First-principles data

formula  system  functional  remark  result
clean RuAl(110) surface  ordered monolayer of the carboxylic acid C12H24O2 (R-COOH → RCOO* + ½ H2, R = undecyl), areal density 5.32 nm⁻², 2-molecule supercell  rev-vdW-DF2  r2SCAN+rVV10's magnetism here may be an artefact  number of gauche torsions along the tails, N_g 0 per cell; average number of molecule–surface bonds 2 per molecule; avg. bond length, adsorbate O to substrate Al 1.90 angstrom; avg. bond length, adsorbate O to substrate Ru 2.15 angstrom
bare Ni(111) substrate  ordered monolayer of the sulfonic acid C4H10O3S (R-SO3H → RSO3* + ½ H2, R = butyl), areal density 4.81 nm⁻², 1-molecule supercell  rev-vdW-DF2  -  number of gauche torsions along the tails, N_g 0 per cell; average number of molecule–surface bonds 2 per molecule; avg. bond length, adsorbate O to substrate Ni 1.96 angstrom
bare Ta(110) substrate  ordered monolayer of the sulfonic acid C18H38O3S (R-SO3H → RSO3* + ½ H2, R = octadecyl), areal density 4.35 nm⁻², 1-molecule supercell  rev-vdW-DF2  -  number of gauche torsions along the tails, N_g 0 per cell; average number of molecule–surface bonds 3 per molecule; avg. bond length, adsorbate O to substrate Ta 2.27 angstrom
hydroxylated monoclinic HfO₂(1̄11) with terminal and bridging OH densities of 2.3 and 2.3 nm⁻² respectively  ordered monolayer of the silanetriol C18H40O3Si (O-H* + R-Si(OH)3 → O-Si(OH)2R* + H2O, R = octadecyl), areal density 2.29 nm⁻², 1-molecule supercell  rev-vdW-DF2  the silanes aren't cross-linked; protons moved, so the layer isn't quite the equation's product; includes a rearrangement of the surface  number of gauche torsions along the tails, N_g 0 per cell; average number of molecule–surface bonds 2 per molecule; bond distance between the adsorbate Si and the surface O 1.64 angstrom; bond distance between the adsorbate O and the surface Hf 2.16 angstrom
bare rutile SnO2(110)  ordered monolayer of the sulfonic acid C4H10O3S (R-SO3H → RSO3* + H*, R = butyl, H* on a surface anion), 2.33 molecules per nm², 1 per cell  rev-vdW-DF2  sensitive to the slab's thickness  number of gauche torsions along the tails, N_g 0 per cell; average number of molecule–surface bonds 2 per molecule; avg. bond length, adsorbate O to substrate Sn 2.22 angstrom
bare rutile TiO2(110)  ordered monolayer of the phosphonic acid C11H26NO3P (R-PO(OH)2 → RPO3H* + H*, R = 11-aminoundecyl, H* on a surface anion), 3.49 molecules per nm², 2 per cell  rev-vdW-DF2  sensitive to the slab's thickness; protons moved, so the layer isn't quite the equation's product  number of gauche torsions along the tails, N_g 0 per cell; average number of molecule–surface bonds 1.5 per molecule; avg. bond length, adsorbate O to substrate Ti 2.08 angstrom
bare Ti(0001) substrate  ordered monolayer of the carboxylic acid C9H18O2 (R-COOH → RCOO* + ½ H2, R = octyl), areal density 3.85 nm⁻², 2-molecule supercell  rev-vdW-DF2  r2SCAN+rVV10's magnetism here may be an artefact; a carboxylate has bent over, and binds through its carbon too; without spin, though the layer may be magnetic  number of gauche torsions along the tails, N_g 0 per cell; average number of molecule–surface bonds 9 per molecule; avg. bond length, adsorbate O to substrate Ti 2.11 angstrom; avg. bond length, adsorbate C to substrate Ti 2.39 angstrom
bare Pt(111) substrate  ordered monolayer of the alkyne C20H38 (R-C≡CH → RCC* + ½ H2, R = octadecyl), areal density 4.28 nm⁻², 2-molecule supercell  rev-vdW-DF2  includes a rearrangement of the surface  number of gauche torsions along the tails, N_g 0 per cell; average number of molecule–surface bonds 4.5 per molecule; avg. bond length, adsorbate C to substrate Pt 2.08 angstrom